{"formula": "Al₂S₃", "sg": "R3̄c", "xc": "HSE06 hybrid DFT", "formation energy from the elements [eV atom⁻¹]": -1.2, "experimental value": "Al2S3 (P61): formation enthalpy -172.9 kcal/mol (298 K, combustion microbomb calorimetry)"}
{"formula": "TiTcSn4", "sg": "I4/mcm", "case": "(001) surface", "xc": "r2SCAN meta-GGA", "surface formation energy [J/m2]": 1.0}
{"formula": "Al₂EuS₄", "sg": "Cccm", "xc": "HSE06 hybrid DFT", "computed energy gap [eV]": 3.2}
{"formula": "IrZr₃", "sg": "I4̄2m", "xc": "r2SCAN meta-GGA", "magnetization M [μB/atom]": 0.1}
{"formula": "PaMn₃O₆", "sg": "P1", "xc": "r2SCAN meta-GGA", "G [GPa]": 43, "Young's modulus E [GPa]": 116}
{"formula": "HgTeO₄", "sg": "C2/c", "case": "gap: HSE06", "xc": "r²SCAN with the gap of HSE06, with independent particles", "largest principal refractive index in the long-wavelength limit": 2.08, "E0 (Wemple-DiDomenico model) [eV]": 8.3}
{"formula": "Nb₃TiB₈", "sg": "P6/mmm", "xc": "r2SCAN meta-GGA", "bulk modulus B [GPa]": 287}
{"formula": "TmLaO₃", "sg": "Pnma", "xc": "r2SCAN meta-GGA", "lattice thermal conductivity along the most conductive direction at 300 K (BTE, r2SCAN) [W/m-K]": 2.78}